DFT results

Compound  Symmetry  Theory  Result
MgMn2Sb2  P-3m1  r2SCAN  hole mass in the heaviest direction 1.70 mₑ; holes' distance to the next band at their edge 0.13 eV; electrons' least distance to the next band, among the states near their edge 0.13 eV; holes' least distance to the next band, among the states near their edge 0.00 eV
Au3 K2 P2 Rb1  R-3m, #166  r2SCAN  hole mass in the heaviest direction 0.89 mₑ; density-of-states mass of the holes 2.12 mₑ; holes' distance to the next band at their edge 0.68 eV; holes' least distance to the next band, among the states near their edge 0.26 eV
Ba1 Mg4 Sb2 Si1  R-3m, #166  r2SCAN  hole mass in the heaviest direction 0.81 mₑ; density-of-states mass of the holes 1.04 mₑ; holes' distance to the next band at their edge 0.00 eV; holes' least distance to the next band, among the states near their edge 0.00 eV; complexity factor of the electrons 4.8
InSb2S4Cl  C2/m  r2SCAN+rVV10  hole mass in the heaviest direction 4.56 mₑ; holes' distance to the next band at their edge 0.28 eV; electrons' least distance to the next band, among the states near their edge 0.03 eV; holes' least distance to the next band, among the states near their edge 0.07 eV; mean hole mass within the layers 0.97 mₑ
As4 Ba3 Sb2 Th3  P-3m1, #164  r2SCAN+rVV10  hole mass in the heaviest direction 39.06 mₑ; holes' distance to the next band at their edge 0.00 eV; electrons' least distance to the next band, among the states near their edge 0.31 eV; holes' least distance to the next band, among the states near their edge 0.00 eV; mean mass of the heavier carrier 0.75 mₑ; contrast between the electrons' and the holes' directions 9.3
Cu3Ga3Se4Br4  P-4  r2SCAN  hole mass in the heaviest direction 16.22 mₑ; density-of-states mass of the holes 6.27 mₑ; holes' distance to the next band at their edge 0.00 eV; holes' least distance to the next band, among the states near their edge 0.00 eV; mean electron mass within the layers 0.22 mₑ
Ga1 P1 Si3  Pmn2$_{1}$, #31  r2SCAN  hole mass in the heaviest direction 0.81 mₑ; holes' distance to the next band at their edge 0.03 eV; electrons' least distance to the next band, among the states near their edge 0.01 eV; holes' least distance to the next band, among the states near their edge 0.00 eV; distance from the electrons' edge to the other spin's 0.00 eV; distance from the holes' edge to the other spin's 0.00 eV
H1 Nb1 Se6 W2  Cm, #8  r2SCAN  hole mass in the heaviest direction 1.04 mₑ; holes' distance to the next band at their edge 0.30 eV; electrons' least distance to the next band, among the states near their edge 0.10 eV; holes' least distance to the next band, among the states near their edge 0.20 eV; mean hole mass within the layers in r2SCAN 0.73 mₑ